Formula & Space group & System & Method & Principal ¹⁷O hyperfine value (smallest in size) [MHz] & Principal ¹⁷O hyperfine value (middle in size) [MHz] & Principal ¹⁷O hyperfine value (largest in size) [MHz] & Core-polarization part of the isotropic ¹⁷O hyperfine coupling [MHz] \\
\hline
monoclinic hafnium oxide & - & Sc-for-Hf substitution neighboring a Sn-for-Hf substitution, charge 0, spin 1/2, about C1 symmetry, nucleus: O with 2 Hf at 2.02 to 2.10 Å and 1 Sc at 2.05 Å, 2.76 Å from the atom with the most spin & HSE06 hybrid DFT & -0.14 & -0.30 & -16.4 & 4.40 \\
α-alumina & - & C-for-O substitution neighboring a Ga-for-Al substitution, charge -1, spin 1/2, about C1 symmetry, nucleus: O with 3 Al at 1.85 to 1.93 Å and 1 Ga at 1.94 Å, 3.01 Å from the atom with the most spin & HSE06 hybrid DFT & -6.49 & -6.57 & -14.3 & 1.84 \\
monoclinic ZrO2 & P21/c & Cr on Zr's site, charge -1, spin 3/2, about C1 symmetry, nucleus: O with 3 Zr at 2.08 to 2.14 Å, 2.79 Å from the atom with the most spin & HSE06 hybrid DFT & -1.85 & -1.92 & -4.82 & 0.43 \\